First-principles data

Within HSE06 on r2SCAN geometries, an O atom (bonded to 3 Ga at 1.82 to 2.04 Å) in amorphous In-Ga-Zn oxide (In:Ga:Zn = 1:2:1) (defect-free, quenched sample 7) (remark: such values missed their lab check; a learned potential made the glass) is found to have a quadrupole coupling C_Q of ¹⁷O of 6.35 MHz.
Within HSE06 on r2SCAN geometries, an O atom (bonded to 1 In and 2 Ga at 1.87 to 2.11 Å) in amorphous indium-gallium oxide (1:2 In:Ga) (defect-free, quenched sample 7) (remark: such values missed their lab check; a learned potential made the glass) is found to have a quadrupole coupling C_Q of ¹⁷O of 5.43 MHz.
An O atom (bonded to 2 Ga and 1 Zn; 2.50 Å from the defect) at interstitial H (charge -1; as a hydroxyl; nearest metals Zn at 2.5 Å, Zn at 2.6 Å, In at 2.8 Å, Ga at 2.9 Å and Zn at 3.1 Å) in low-density amorphous InGaZnO4 (5.24 g/cm³) was studied in HSE06 on r2SCAN geometries (remark: such values missed their lab check; a learned potential made the glass; the structure isn't a minimum in HSE06; metals trap two of the electrons, and in HSE06 such forms are almost never as stable as charge +1), where its quadrupole coupling C_Q of ¹⁷O equals 5.42 MHz.
Within HSE06 on r2SCAN geometries, an O atom (of a hydroxyl; neighbours Ga at 1.90 Å (which has 4 O), Ga at 1.93 Å (4 O); H at 1.000 Å; 1.0 Å from the defect) at interstitial H (charge +1; as a hydroxyl; nearest metals Ga at 2.4 Å, Zn at 2.5 Å, Ga at 2.5 Å, Ga at 2.6 Å and Zn at 3.3 Å) in amorphous gallium-zinc oxide (2:1 Ga:Zn) (remark: such values missed their lab check; a learned potential made the glass) is found to have a quadrupole coupling C_Q of ¹⁷O of 6.63 MHz and a field-gradient asymmetry η of 0.40.
Within r2SCAN, an O atom (bonded to 2 Ga and 1 Zn; 3.95 Å from the defect) at an O vacancy holding one H (charge -1; as H on metal; the missing O was bonded to 3 Ga and 1 Zn; nearest metals Ga at 1.5 Å, Ga at 1.8 Å, Zn at 2.2 Å, Ga at 2.4 Å and Zn at 3.4 Å) in amorphous In-Ga-Zn oxide (In:Ga:Zn = 1:4:1) (remark: such values missed their lab check; a learned potential made the glass; it may ionize in a larger cell; metals trap two of the electrons, and in HSE06 such forms are almost never as stable as charge +1) is found to have a quadrupole coupling C_Q of ¹⁷O of 6.14 MHz and a field-gradient asymmetry η of 0.49.
Within LAK on r2SCAN geometries, an O atom (bonded to 1 Ga and 3 Zn; 3.48 Å from the defect) at interstitial H (charge +1; as a hydroxyl; nearest metals Zn at 2.3 Å, Zn at 2.3 Å, Ga at 2.4 Å, Zn at 2.5 Å and Ga at 3.0 Å) in amorphous gallium-zinc oxide (1:1 Ga:Zn) (remark: such values missed their lab check; a learned potential made the glass) is found to have a quadrupole coupling C_Q of ¹⁷O of 2.72 MHz.
Within LAK on r2SCAN geometries, an O atom (bonded to 4 Zn; 3.97 Å from the defect) at interstitial H (charge -1; as a hydroxyl; nearest metals Zn at 2.4 Å, Zn at 2.4 Å, Zn at 2.4 Å, Zn at 2.6 Å and Zn at 2.7 Å) in amorphous indium-zinc oxide (1:5 In:Zn) (remark: such values missed their lab check; a learned potential made the glass; metals trap two of the electrons, and in HSE06 such forms are almost never as stable as charge +1; includes a lasting rearrangement of the glass) is found to have a quadrupole coupling C_Q of ¹⁷O of 1.11 MHz.
An O atom (bonded to 3 Ga; 3.18 Å from the defect) at interstitial H (charge -1; as a hydroxyl; nearest metals Ga at 2.2 Å, Zn at 2.5 Å, Ga at 2.5 Å, Ga at 2.7 Å and Ga at 3.1 Å) in amorphous gallium-zinc oxide (5:1 Ga:Zn) was studied in HSE06 on r2SCAN geometries (remark: such values missed their lab check; a learned potential made the glass; metals trap two of the electrons; includes a lasting rearrangement of the glass), where its quadrupole coupling C_Q of ¹⁷O equals 5.62 MHz.
Within r2SCAN, an O atom (bonded to 3 In at 2.04 to 2.12 Å) in amorphous In-Ga-Zn oxide (In:Ga:Zn = 10:1:1) (defect-free, quenched sample 5) (remark: such values missed their lab check; a learned potential made the glass; the sign means little, as η is near 1) is found to have a quadrupole coupling C_Q of ¹⁷O of 3.35 MHz and a field-gradient asymmetry η of 0.93.
An O atom (bonded to 2 In and 2 Zn; 3.01 Å from the defect) at an O vacancy (charge 0; the missing O was bonded to 1 In and 3 Zn; nearest metals Zn at 1.6 Å, Zn at 1.8 Å, Zn at 1.8 Å, In at 2.6 Å and Zn at 3.1 Å) in amorphous indium-zinc oxide (1:3 In:Zn) was studied in LAK on r2SCAN geometries (remark: such values missed their lab check; a learned potential made the glass; the sign means little, as η is near 1), where its quadrupole coupling C_Q of ¹⁷O equals -1.29 MHz.
An O atom (bonded to 1 In and 2 Ga; 3.06 Å from the defect) at an O vacancy (charge 0; the missing O was bonded to 2 Ga and 1 Zn; nearest metals Ga at 1.5 Å, Zn at 1.8 Å, In at 2.5 Å, Ga at 3.0 Å and Zn at 3.2 Å) in amorphous multicomponent oxide with In, Ga and Zn cations in a mole ratio of 2:3:1 was studied in LAK on r2SCAN geometries (remark: such values missed their lab check; a learned potential made the glass), where its quadrupole coupling C_Q of ¹⁷O equals 5.73 MHz.
An O atom (bonded to 3 In and 1 Ga; 3.83 Å from the defect) at an O vacancy with one H 2.9 Å away (charge -1; as H on metal; the missing O was bonded to 2 In, 1 Ga and 1 Zn; the metals nearest to the vacant site are Ga at 1.6 Å, In at 1.9 Å, Zn at 2.3 Å, In at 2.3 Å and Zn at 3.0 Å) in amorphous multicomponent oxide with In, Ga and Zn cations in a mole ratio of 2:1:1 was studied in LAK on r2SCAN geometries (remark: such values missed their lab check; a learned potential made the glass; it may ionize in a larger cell; metals trap two of the electrons, and in HSE06 such forms are almost never as stable as charge +1), where its quadrupole coupling C_Q of ¹⁷O equals 2.73 MHz.